Computed values

Zn$_2$Sn$_2$As$_3$Sb (space group #5), $\mathrm{Cd_{Zn}}$, substitution level 1/8
functional: N12
remark: doubtful: it includes the strain energy of another functional's geometry
ΔE$_{sub}$: 0.28 eV

Ge (space group P43212), Sn substituting for Ge (site 1 of 2), 1 in 48
functional: r²SCAN
ΔE$_{sub}$: 0.37 eV

Au2AgIn2Sn (space group P-4m2), Ge substituting for Sn, 1 in 4
functional: r²SCAN
ΔE$_{sub}$: 0.45 eV

delafossite CuAlO2 (space group R-3m), Be substituting for Al, 1 in 7
functional: OFR2
remark: doubtful: it includes the strain energy of another functional's geometry
ΔE$_{sub}$: 2.70 eV

MnNiF$_6$ (space group #148), $\mathrm{Sn_{Mn}}$, substitution level 1/4
functional: PBEsol
ΔE$_{sub}$: -0.42 eV

HfVS4 (space group P-3m1), Lu substituting for Hf, 1 in 6
functional: PET-OMat-S (machine-learned potential)
remark: doubtful: it includes the strain energy of another functional's geometry
ΔE$_{sub}$: 0.75 eV

beta-SeO$_2$, vanadium substitutional on Se (site 2 of 2), substitution level 1/8
functional: LDA
remark: doubtful: it includes the strain energy of another functional's geometry
ΔE$_{sub}$: -3.93 eV

Ruddlesden–Popper Ba$_3$Sn$_2$O$_7$, $\mathrm{Hf_{Sn}}$, substitution level 1/4
functional: r²SCAN
remark: doubtful
ΔE$_{sub}$: -5.97 eV

Ti$_2$Co$_3$Sn$_2$ (space group #160), $\mathrm{Ni_{Co}}$ (site 3 of 3), substitution level 1/12
functional: PET-OMat-S (machine-learned potential)
ΔE$_{sub}$: 0.00 eV

Hf6N2O (space group P-31m), Se substituting for N, 1 in 6
functional: optB88-vdW
remark: doubtful: it includes the strain energy of another functional's geometry
ΔE$_{sub}$: 3.58 eV

NbPd$_5$Al (space group #123), $\mathrm{Zn_{Pd}}$ (11-fold site), substitution level 1/20
functional: OFR2
remark: doubtful: it includes the strain energy of another functional's geometry
ΔE$_{sub}$: 1.67 eV

Pd$_2$In$_3$ (space group #164), $\mathrm{Ni_{In}}$ (6-fold site), substitution level 1/18
functional: PBEsol
remark: doubtful
ΔE$_{sub}$: 1.59 eV

Sn$_3$S$_4$Se$_2$ (space group #156), $\mathrm{Cl_{Se}}$ (site 1 of 2), substitution level 1/14
functional: r²SCAN+D3(BJ)-ATM
remark: doubtful
ΔE$_{sub}$: -0.77 eV

wurtzite-derived Mg$_2$PN$_3$, $\mathrm{Se_{P}}$, substitution level 1/6
functional: TM
remark: doubtful: it includes the strain energy of another functional's geometry
ΔE$_{sub}$: 6.56 eV

TaWCr$_2$ (space group #225), vanadium substitutional on Cr, substitution level 1/16
functional: PBEsol
ΔE$_{sub}$: -0.07 eV

Cd$_5$ZnS$_6$ (space group #146), $\mathrm{Cl_{S}}$ (site 4 of 4), substitution level 1/12
functional: HSE06
remark: doubtful: it includes the strain energy of another functional's geometry
ΔE$_{sub}$: 1.06 eV